First-principles data

compound	symmetry	functional	remark	result
monoclinic C13H13NO3	P2_1	DFT-HSE06	-	computed minimum direct band gap 4.19 eV; computed Eg^SOC 4.18 eV
rhombohedral Tl2SrCaCl6	R3	DFT-HSE06	-	computed minimum direct band gap 5.48 eV; computed Eg^SOC 5.08 eV; computed smallest direct gap including spin–orbit coupling (SOC) 5.16 eV
Cs3Na2Cl5	Immm	r²SCAN+rVV10	-	computed minimum direct band gap 5.50 eV
monoclinic In2Po5	C2/m	r²SCAN+rVV10	-	computed minimum direct band gap 0.76 eV; computed Eg^SOC 0.00 eV
orthorhombic Ba3InSb3	Cmce	DFT-HSE06	-	computed minimum direct band gap 0.70 eV; computed Eg^SOC 0.51 eV; computed smallest direct gap including spin–orbit coupling (SOC) 0.51 eV
trigonal BaPbSn	P3m1	DFT-HSE06	-	computed minimum direct band gap 0.23 eV; computed Eg^SOC 0.00 eV
trigonal RbK2YV2O8	P-3m1	DFT-HSE06	-	computed minimum direct band gap 5.11 eV; computed Eg^SOC 4.97 eV
triclinic AgAu2F12	P-1	DFT-HSE06	-	computed minimum direct band gap 2.46 eV; computed Eg^SOC 2.43 eV
tetragonal BaAgTeBr	P4/nmm	r²SCAN+rVV10	-	computed minimum direct band gap 1.13 eV; computed Eg^SOC 0.99 eV
monoclinic LiErW2O8	P2/c	GW (G₀W₀@r²SCAN)	4f levels left out	computed minimum direct band gap 5.81 eV; VBM quasiparticle weight Z 0.76; quasiparticle weight at the conduction band minimum 0.80; computed Eg^SOC 5.62 eV; computed smallest direct gap including spin–orbit coupling (SOC) 5.77 eV
monoclinic Ca2LaRuO6	Pc	DFT-HSE06	-	computed minimum direct band gap 2.89 eV
RbPbIBr2	P4/mbm	r²SCAN+rVV10	-	computed minimum direct band gap 1.88 eV; computed Eg^SOC 1.05 eV